With DD-PBE0 on HSE06 geometries, we obtain for a defect pair of carbon on the oxygen site and titanium on the hafnium site in baddeleyite-type HfO2 (charge +1, spin 1/2, on the O site with 3 Hf at a mean 2.08 Å, about C1 symmetry, nucleus: Hf with 6 O at 2.04 to 2.24 Å and 1 C at 2.36 Å, 2.36 Å from the atom with the most spin) (remark: this charge is never the stable one) a spin-up minus spin-down electron count in the atom's Voronoi cell of 0.013 electrons. With DD-PBE0 on HSE06 geometries, we obtain for copper on the hafnium site in HfSiO4 (space group I4_1/amd, No. 141) (charge +1, spin 2, about C1 symmetry, nucleus: Hf with 8 O at 2.07 to 2.28 Å, 3.88 Å from the atom with the most spin) (remark: a lower, rearranged state exists) a spin-up minus spin-down electron count in the atom's Voronoi cell of -0.011 electrons. With DD-PBE0 on HSE06 geometries, we obtain for a defect pair of a substitutional platinum dopant and sodium in an interstitial position in Si (charge 0, spin 1/2, about C1 symmetry, nucleus: Si with 4 Si at 2.35 to 2.50 Å and 1 Na at 2.74 Å, 3.89 Å from the atom with the most spin) (remark: the ground state is unsure) a spin-up minus spin-down electron count in the atom's Voronoi cell of 0.034 electrons. Calculations on a defect pair of aluminum on the silicon site and chlorine on the carbon site in 4H-SiC (space group P6_3mc, No. 186) (4H polytype, charge -1, spin 1/2, on the hexagonal site of C and the quasi-cubic site of Si, about C1 symmetry, nucleus: C with 4 Si at 1.88 to 1.89 Å, 4.39 Å from the atom with the most spin, mean of 2 alike) with r2SCAN on HSE06 geometries yield a spin-up minus spin-down electron count in the atom's Voronoi cell of 0.015 electrons. With DD-PBE0 on HSE06 geometries, we obtain for a defect pair of carbon on the oxygen site and tungsten on the hafnium site in ZrHfO4 (space group Pc, No. 7) (polar orthorhombic phase, Hf and Zr in alternate (001) planes, charge +1, spin 1/2, on the O site with 2 Hf and 1 Zr at a mean 2.11 Å, about C1 symmetry, nucleus: Zr with 6 O at 2.03 to 2.26 Å and 1 C at 2.36 Å, 2.36 Å from the atom with the most spin) (remark: this charge is never the stable one) a spin-up minus spin-down electron count in the atom's Voronoi cell of -0.002 electrons. Calculations on C on O's site next to Y on Zr's site in monoclinic ZrO2 (space group P21/c) (charge +2, spin 1/2, on the O site with 3 Zr at a mean 2.09 Å, about C1 symmetry, nucleus: C with 2 O at 1.37 to 1.40 Å, 2 Zr at 2.31 to 2.54 Å and 1 Y at 2.67 Å, part of the defect and with the most spin) with r2SCAN on HSE06 geometries yield a spin-up minus spin-down electron count in the atom's Voronoi cell of 0.508 electrons. With PBEsol on HSE06 geometries, we obtain for N on P's site next to Si on Ga's site in zinc-blende GaP (space group F-43m) (charge 0, spin 1/2, about Cs symmetry, nucleus: Ga with 1 N at 2.12 Å and 3 P at 2.39 to 2.41 Å, 3.29 Å from the atom with the most spin) (remark: probably depends on the cell's size) a spin-up minus spin-down electron count in the atom's Voronoi cell of 0.046 electrons.